Simulation summary

dried a-SiO2 with strained, exposed Si sites and 1.4 free OH/nm², reaction Ru(EtCp)2 → RuC14H17* + H* (Ru(EtCp)2 = bis(ethylcyclopentadienyl)ruthenium) at a full inhibitor layer of (dimethylamino)trimethylsilane (bound by SiMe3(NMe2) → SiC3H9* + C2H6N*; 0.7 per nm²), 1.45 nm² cell; HSE06-D3(BJ)//r²SCAN+rVV10 (remark: not checked against measurements; one patch of a glass that a learned potential made; the slab has a lower form); energy of the adsorbed products relative to the separated reactants -0.38 eV
a-HfO2 with a surface OH coverage of 6.7 per nm², reaction [C4H7O2]* + HfCl4 → Cl* + [C4H7O2]HfCl3* at a full inhibitor layer of butanoic acid (bound by nPrCOOH + OH* → C4H7O2* + H2O; 5.0 per nm²), 1.19 nm² cell; optB88-vdW//r²SCAN+rVV10 (remark: not checked against measurements; in the adsorbed product the ligand only bridges to the surface; one patch of a glass that a learned potential made); energy of the adsorbed products relative to the separated reactants -0.25 eV
clean ruthenium (0001) surface, reaction Ir(MeCp)(chd) → Ir(MeCp)* + chd* (Ir(MeCp)(chd) = (1,3-cyclohexadiene)(methylcyclopentadienyl)iridium), 1.01 nm² cell; r²SCAN+rVV10 (remark: not checked against measurements); energy change from isolated reactants to adsorbed products, surface annealed -4.33 eV
clean (100) surface of TiN, reaction [C4H7O2]* + MoO2Cl2 → Cl* + [C4H7O2]MoO2Cl* at a full inhibitor layer of butanoic acid (bound by nPrCOOH → C4H7O2* + ½ H2; 5.6 per nm²), 1.78 nm² cell; r²SCAN+rVV10 (remark: not checked against measurements; in the adsorbed product the ligand only bridges to the surface); energy of the adsorbed products relative to the separated reactants 0.32 eV
amorphous MoO3 with 4.1 OH per nm² (a model of molybdenum's native oxide), carrying the product of Ru(dmbd)(CO)3 → Ru(dmbd)(CO)2* + CO, reaction Ru(dmbd)(CO)2* + H2 → RuH(CO)2(dmbd·H)*, 1.46 nm² cell; HSE06-D3(BJ)//r²SCAN+rVV10 (remark: not checked against measurements; one patch of a glass that a learned potential made; the precursor's own reaction is doubtful); energy of the adsorbed products relative to the separated reactants -0.22 eV